Computed values

| Compound | Space group | Case | Theory | Result | measured |
|---|---|---|---|---|---|
| Sr4PbTe3Se2 | Cm | - | PBEsol | highest zone-centre vibration of the computed cell 150.5 cm⁻¹; energy of mixing from Sr4PbSe5 and Sr4PbTe5 in the I4/m structure 17.25 meV/atom | - |
| hexagonal ScPtP | P-6m2 | - | HSE06 | calculated band gap 0.0 eV | - |
| NiAu | P4/nmm | at 4 GPa | PBEsol | density of states within about 0.2 eV of the Fermi level 1.032 states/eV per atom; mean Fermi velocity 2.394 10⁵ m/s; spin polarisation near the Fermi level -61.39 %; largest spin moment on one atom 0.491 μB | - |
| tetragonal ordered In0.4Ga0.4Al0.2As | I-4m2 | - | r2SCAN | energy of formation -0.4 eV/atom | - |
| trigonal ZrGe2O6 | P-31m | applied [11-20]–[0001] shear of +6.75% | HSE06 | calculated band gap 5.1 eV | - |
| Ca6InGaO2 | Fm-3m | at 2 GPa | PBEsol | volume 21 Å³/atom | - |
| Mg2TiO4 | P-3m1 | - | PBEsol | volume 11 Å³/atom | - |
| Hf2ZrPtS8 | C2/m | - | r2SCAN | calculated band gap 0.7 eV | - |
| B2 CoFe | - | biaxial ε∥ = -1.2%, (110) plane | r2SCAN | density of states within about 0.2 eV of the Fermi level 0.356 states/eV per atom; mean Fermi velocity 6.466 10⁵ m/s; spin polarisation near the Fermi level -27.91 %; largest spin moment on one atom 3.078 μB; energy relative to the unstrained cell 4.415 meV/atom; mean in-plane stress, positive in tension -5.345 GPa | unstrained CoFe (Pm-3m): ordered moment 2.8 μB (for Fe, ordered alloy, approximate, neutron diffraction and magnetization) |
| orthorhombic Nb2Pd3 | Immm | ε = +3% along [010], all other strain components zero | MACE-MPA-0 (machine-learned potential) | energy relative to the unstrained cell 11.27 meV/atom; uniaxial stress, positive in tension 7.192 GPa | - |
| orthorhombic LaRh2Pt3 | Cmmm | - | HSE06 | density of states within about 0.4 eV of the Fermi level 0.520 states/eV per atom | - |
| cubic YSn3As4 | Pm-3m | - | PET-OMAD-S (machine-learned potential) | bulk modulus 71 GPa | - |